Simulation summary

Calculations on a copper dopant on a hafnium site in m-HfO2 (in its lowest form at each charge) with r2SCAN meta-GGA (remark: not checked against measurements) yield a (2-/3-) charge transition level above the VBM of 3.50 eV, a d(E_T − E_V)/dp, -2/-3 level of 42 meV/GPa and a rate of change with pressure of E_C − E_T for the (-2/-3) level of -37 meV/GPa.
With HSE06 hybrid DFT, we obtain for an interstitial tungsten atom in GaN (net spin 2 μB at charge +2 and 1 μB at charge +1, in a metastable form at charge +2) a (2+/+) charge transition level above the VBM of 2.23 eV and a (2+/+) charge transition level below the CBM of 0.99 eV.
With rev-vdW-DF2, we obtain for the Ge adatom defect in free-standing monolayer WS2 (2H phase) (remark: such values missed their lab check) a (2+/+) charge transition level above the VBM of -0.25 eV, a (2+/+) charge transition level below the CBM of 2.11 eV, an ε(+2/+1) − E_vac of -6.18 eV, a (+/0) charge transition level above the VBM of 0.68 eV, a (+/0) charge transition level below the CBM of 1.19 eV and an ε(+1/0) − E_vac of -5.25 eV.
Calculations on low-density amorphous InGaZnO4 (4.75 g/cm³) with one O atom replaced by N (mean over sites) with r2SCAN meta-GGA (remark: a learned potential made the glass; not checked against measurements, and a related check on crystals missed) yield a (+/-) charge transition level above the VBM of 0.70 eV.
With DD-RSH-CAM + a hydrogenic model with r²SCAN's band mass, we obtain for Sb on Si's site in 3C-SiC (space group F-43m) (remark: this method missed its lab check) a (+/0) charge transition level above the VBM of 2.40 eV and a (+/0) charge transition level below the CBM of 0.04 eV.
With r²SCAN with HSE06 band edges, we obtain for an interstitial silver atom in tetragonal ZrO2 (space group P4_2/nmc) (remark: a lower state may be missing; less sure for a partly filled d or f shell; a charge may not be stable; the host's gap may be too narrow) a (3+/2+) charge transition level above the VBM of 1.50 eV, a (3+/2+) charge transition level below the CBM of 4.20 eV, a (2+/+) charge transition level above the VBM of 1.52 eV and a (2+/+) charge transition level below the CBM of 4.19 eV.
With r2SCAN meta-GGA, we obtain for interstitial Mo in amorphous Si4O5N2 (mean over cells' lowest sites) (remark: not checked against measurements; a learned potential made the glass) a (2+/+) charge transition level above the VBM of 1.27 eV and a (+/0) charge transition level above the VBM of 1.69 eV.
Calculations on an adatom of Sb on free-standing monolayer 1T-SnS2 with r²SCAN+rVV10 (remark: a carrier spreads over the cell; such values missed their lab check) yield a (0/-) charge transition level above the VBM of 2.17 eV, a (0/-) charge transition level below the CBM of -0.22 eV and an ε(0/-1) − E_vac of -4.94 eV.